Simulation summary

| formula | space group | theory | remark | E_form [eV per atom] |
|---|---|---|---|---|
| CdInAlTe4 | I-4 | SCAN | doubtful: it includes the strain energy of another functional's geometry | -0.5 |
| Hf3TaC4 | Pmmm, orthorhombic | PET-OMat-S (machine-learned potential) | - | -0.9 |
| MgPbSe2 | Pmn21 | PET-OMAD-S (machine-learned potential) | - | -0.8 |
| Ba2ScAuO4 | P4/mmm, tetragonal | MACE-MPA-0 (machine-learned potential) | - | -2.6 |